Simulation summary

Compound & Space group & System & Theory & Atomic volume [Å³ per atom] \\
\hline
tantalum niobium silicide (TaNb2Si6) & I2_12_12_1 & ordered, space group I212121, 33% unlike pairs & DFT-r2SCAN & 14.5 \\